Computed values

## adsorbate-free Ir (111) facet, surface Ir atom (bonded to H and 9 Ir, and to Si of the adsorbate; 0.2 Å above the adsorbate-free surface's top heavy atom; one of 2 alike) beside reacted SiH3 (split into SiH (on Ir) and 2 × H (on Ir)), surface concentration Γ = 0.98 nm⁻²
RPBE ΔSCF on r2SCAN+rVV10 geometries results
remark: its lab check passed, but had no case like this; other products may be lower
Fermi-referenced Ir 4f7/2 XPS binding energy calibrated to a single measured peak: 60.74 eV
EB(Ir 4f7/2) − EB(substrate Ir 4f7/2): -0.07 eV